Calculated properties

When Mg on Si's site at the Lomer edge dislocation in Si (Fd-3m) (Burgers vector 1/2⟨110⟩, line along ⟨110⟩, glide plane (001), core structure: 5/7 ring, one defect per 15.4 Å of line) is calculated with DFT-r2SCAN (remark: the crystal between the cell's cores is strongly sheared), the nearest-neighbor distance of Mg at the dislocation core, charge state -1 is 2.66 Å, the net atomic charge of Mg at the dislocation core from Löwdin population analysis, charge state -1 is 1.34 e, the Hirshfeld magnetic moment of Mg at the dislocation core in charge state -1 is 0.09 μB, the distance from the dislocation core center to the most stable site, q = -1 is 2.8 Å and the excess Voronoi volume, in the undecorated dislocation core, of the lowest-energy site for defect charge -1 is 20.7 %. When NF3 adsorbed on fluorinated wurtzite ZnO(10-10), with 11.9 F per nm² (coverage 0.75 per nm², intact) is calculated with r²SCAN+rVV10 (remark: the surface is metastable, as it has a lower form; at best metastable, as a reacted form is lower in r2SCAN+rVV10), the adsorption-induced deformation energy of the surface is 0.04 eV, the adsorbate preparation energy is 0.01 eV, the interaction term of the adsorption energy, with adsorbate and surface in their deformed geometries is -0.41 eV, the nonlocal dispersion component of E_ads is -0.22 eV, the ΔE_ZPE on adsorption is 0.03 eV and the largest harmonic wavenumber of the adsorbed species is 1060 cm^-1. When the etch step *WOF3 + *F → WOF4(g) (the W is an adatom, and takes F from the terrace) on W(110) with 0.9 F per nm² on its terrace (1.13 nm² cell) is calculated with transition-state theory on rev-vdW-DF2//r²SCAN+rVV10 (remark: not checked against measurements; a higher saddle may lie on the way; the products lie above the transition state), the log10 k for crossing the barrier at 25 °C (k in s⁻¹) is -1.6, the log10 k for crossing the barrier at 250 °C (k in s⁻¹) is 4.4 and the log10 k for crossing the barrier at 600 °C (k in s⁻¹) is 7.6. We ran r²SCAN-D4//ωB97X-D3(BJ) on TiF4 + AlI3 → TiF3I + AlFI2 (gas-phase ligand exchange) (remark: not checked against measurements) and found that its enthalpy of reaction at 298 K is 4.2 kJ/mol. We ran r²SCAN+rVV10 on one Na atom on a free-standing trigonal-prismatic (1H) MoS2 monolayer lacking one S atom in the upper face and the S atom directly beneath it (remark: not checked against measurements) and found that its out-of-plane migration barrier through the layer from the landing site is 6.37 eV. When the reaction Rh(CO)* → Rh* + CO* on Rh(111) is calculated with r²SCAN+rVV10//rev-vdW-DF2 (remark: the same calculation in rev-vdW-DF2 missed its lab check; the slab's lower magnetic state isn't used), the activation energy from the adsorbed reactant is 0.31 eV. We ran ωB97M-V/SMD//B3LYP-D4 on the aqueous cleavage of the Ge-H bond of GeH(GeH3)2-H (a cluster model of germanium) by H3PO4 (3 further explicit waters, etchant at 1 mol/L, direct path with no adduct) (remark: this method missed its lab check; ωB97M-V's barriers for Ge and SiGe are far above those from measured etch rates) and found that its Gibbs energy of activation at 25 °C taken as the largest increase from the reactants or any preceding minimum is 150.6 kJ/mol, its log10 of the pseudo-first-order Eyring rate constant per bond in s⁻¹ at 25 °C and 1 mol/L etchant is -13.6 and its log10 of the dilute-limit bimolecular TST rate constant per bond in M⁻¹ s⁻¹ at 25 °C is -13.6. We ran r²SCAN ΔSCF on r²SCAN+rVV10 geometries on an F atom (bonded to Ti of the surface; one of 2 alike) of reacted F2 (split into 2 × F (on Ti)) on clean TiN(100) (coverage 0.86 per nm²) (remark: its lab check passed, but had no case like this; other products may be lower) and found that its binding energy of the F 1s photoemission line (zero at the Fermi level, calibrated using one measured line) is 683.89 eV.